{"compound": "ordered Sn0.5Ge0.5Se", "space_group": "No. 166", "system": "+1.2% biaxial strain in the (0001) plane", "method": "GGA-PBE", "volume [Å³/atom]": 26}
{"compound": "AgAl2NbCo8", "space_group": "P3m1", "method": "GGA-PBEsol", "net magnetic moment [μB/atom]": 0.6}
{"compound": "Pb2SnTiO6", "space_group": "No. 99", "system": "at 12 GPa", "method": "LAK", "calculated band gap [eV]": 2.4}
{"compound": "Zn3SSe2", "space_group": "No. 156", "method": "GGA-PBEsol", "static dielectric constant": 10}